Computed values

SiO2(101) (α-cristobalite, single SiOH: 4.9 nm⁻²), C atom (in a molecule with no bond to the surface; bonded to H, O and C) of intact adsorbed butanal, adsorbed at a surface density of 0.61 × 10¹⁴ per cm²
functional: PBEsol ΔSCF on r²SCAN+rVV10 geometries
remark: not checked against measurements; at best metastable, as a reacted form is lower; less sure, as electrons probably drifted into a level that the hole pulls down
core-level C 1s binding-energy shift (relative to C bonded to H, O and C in gaseous butanal): 0.25 eV